| formula | system | functional | remark | result |
|---|---|---|---|---|
| fluorinated wurtzite ZnO(10-10) with 11.9 F per nm² | Cl atom (in Cl3Zr; bonded to Zr, and to 2 Zn of the surface) of reacted ZrCl4 (split into Cl3F2Zr (with F2 from the slab, on O and Zn) and Cl (on Zn)), surface coverage 0.75 nm⁻² | HSE06 ΔSCF on r²SCAN+rVV10 geometries | its lab check passed, but had no case like this; the surface is metastable, as it has a lower form; other products may be lower | BE(Cl 2p3/2) relative to E_vac of the surface prior to adsorption (single-line experimental calibration) 206.01 eV |
| α-Al2O3 | copper–gallium defect pair (Cu(i)–Ga(Al)), charge 0, spin 1/2, about C3 symmetry, nucleus: Cu with 1 Ga at 2.10 Å, 6 O at 2.12 to 2.17 Å and 1 Al at 2.28 Å, part of the defect, 2.1 Å from the atom with the most spin | r²SCAN on HSE06 geometries | this charge is never the stable one | atomic spin population (Voronoi partitioning) 0.171 electrons |